Calculated properties

Compound & Symmetry & Case & Functional & Remark & Result \\
\hline
ordered W0.5Mo0.5Ru & P4/mmm & - & DFT (LDA) & - & volume 14.1 Å³ per atom \\
SnSTe & P3m1 & - & r2SCAN+rVV10 & - & density 5.572 g/cm³; mean distance to the nearest neighbour 2.733 Å; lattice constant a 3.887 Å; lattice constant c 6.340 Å; shortest distance from Sn to another atom 2.658 Å \\
CFN & Imm2 & - & DFT (LDA) & - & volume 14.3 Å³ per atom \\
AuPd4Fe & Pmmm & spin spiral, turn angle 90° & DFT (r2SCAN) & - & calculated band gap 0.00 eV \\
Zn2HgPb2Se5 & R3m & - & AK13 & - & mean electron mass 0.90 electron masses \\
ordered GaTe0.5S0.5 & P3m1 & P3m1 ordering, 33% unlike pairs & PBEsol+D3(BJ) & doubtful: it includes the strain energy of another functional's geometry & energy of formation -0.43 eV per atom \\
Zr2AlKO6 & Pmmm & - & DFT (PBEsol) & doubtful & hole mass (harmonic mean over directions) 2.130 m_e \\
ZnGeO3 & Amm2 & - & WC & - & volume 14.4 Å³ per atom \\
Cd3Hg2ZnS6 & P3m1 & - & hybrid DFT (HSE06) & - & volume 24.8 Å³ per atom \\
Pb5SrSe6 & C2/m & - & PET-OMat-S (machine-learned potential) & without LO-TO splitting & top optical phonon 141 cm⁻¹ \\
MnNi3Fe4 & Pmmm & - & hybrid DFT (HSE06) & doubtful: it relaxed to a cell whose proportions differ from the given one's by over 8% & density of states within about 0.2 eV of the Fermi level 0.257 states/eV per atom; spin polarisation near the Fermi level -17.48 %; shear modulus (Hill average) 58.58 GPa; Young's modulus (Hill average) 154.7 GPa; largest spin moment on one atom 3.991 μB; Poisson's ratio (Hill average) 0.321 \\
Cu3Al2 & R-3m & - & DFT (PBEsol) & - & bulk modulus 124 GPa \\
Sc8BiSbTe6 & Fmm2 & - & r2SCAN+SOC & - & density of states within about 0.4 eV of the Fermi level 0.604 states/eV per atom \\
Si7Ge2Sn5 & R3m & - & DFT (PBEsol) & doubtful: it includes the strain energy of another functional's geometry & energy of formation 0.13 eV per atom \\
CrS2 & I-42d & - & rev-vdW-DF2 & - & net moment 0.66 μB per atom \\
AgMn2Hf3 & P4/mmm & under 15 GPa pressure & hybrid DFT (HSE06) & - & calculated band gap 0.00 eV \\
C16H8Se3 & P2_12_12_1 & - & r2SCAN+rVV10 & - & energy of formation 0.11 eV per atom \\
GaAlIn2Zr4 & Cmmm & under biaxial strain of -1% in the (001) plane & DFT (PBEsol) & - & energy relative to the unstrained cell 2.737 meV/atom; mean in-plane stress, positive in tension -2.083 GPa \\
LaLiO2 & P4/nmm & same cell size and shape as LiYO2 & DFT (PBEsol) & - & elastic constant C11 242.4 GPa; elastic constant C12 147.8 GPa; elastic constant C13 131.5 GPa; elastic constant C33 284.8 GPa; elastic constant C44 -91.93 GPa \\
C6H10O3 & P3_2 & under 2 GPa pressure & rVV10 & without LO-TO splitting & top optical phonon 3273 cm⁻¹ \\
Pt4HfTe10 & C2/m & under 3 GPa pressure & DFT (LDA) & - & calculated band gap 0.00 eV \\
Ag2Ni4Mg5Li7 & Cm & under biaxial strain of -1% in the (001) plane & DFT (r2SCAN) & - & longest distance from Ni to its first shell of neighbours 3.311 Å; strain normal to the (001) plane 0.677 % \\
Al11Cr4 & P-1 & +3.6% [100] uniaxial strain, lateral dimensions fixed & DFT (r2SCAN) & - & density of states within about 0.4 eV of the Fermi level 0.387 states/eV per atom; spin polarisation near the Fermi level -46.14 %; largest spin moment on one atom 2.221 μB \\
Ni3PdTi2HfP4 & Pm & under biaxial strain of +1% in the (001) plane & hybrid DFT (HSE06) & - & density of states within about 0.4 eV of the Fermi level 0.174 states/eV per atom; energy relative to the unstrained cell 2.582 meV/atom; mean in-plane stress, positive in tension 2.930 GPa \\